Simulation summary

Task: estimate the rev-vdW-DF2 result for cod adsorbed on Al/Cu-terminated η2-CuAl(001) (axes b < c < a) (cod: 1,5-cyclooctadiene).
Answer: shortest C–Al bond length between adsorbate and surface 2.04 Å and maximum C-C bond length within the adsorbate 1.55 Å